First-principles data

When Cu$_{2}$AsF$_{6}$ (C2/c) is calculated with HSE06 hybrid DFT, the largest unsigned sphere-projected magnetic moment among copper sites is 0.44 μB.
When sodium platinum iodide (NaPtI$_{4}$) (C2/m) is calculated with HSE06 hybrid DFT, the largest unsigned sphere-projected magnetic moment among platinum sites is 0.43 μB and the largest unsigned sphere-projected magnetic moment among iodine sites is 0.16 μB.